GaInZnO4 [No. 160], Cr interstitial (Cr_i) | r²SCAN (remark: the guest may have taken a host atom's site) | nearest-neighbour Cr–O distance, charge state +5: 1.65 Å | nearest-neighbour Cr–O distance, charge state +4: 1.77 Å